Calculated properties

1T-hafnium diselenide (space group P-3m1, No. 164), +0.75% equibiaxial strain in (0001) | r²SCAN+rVV10 | volume 25.5 Å³ per atom
orthorhombic ordered Ge<sub>0.25</sub>Si<sub>0.75</sub>O<sub>2</sub> (space group Pmmm, No. 47) | r²SCAN | lattice parameter a 2.719 angstrom | unit cell dimension b 5.989 angstrom | lattice parameter c 6.018 angstrom | D<sub>calc</sub> 4.827 g/cm3 | average nearest-neighbor distance ⟨d<sub>NN</sub>⟩ 1.780 angstrom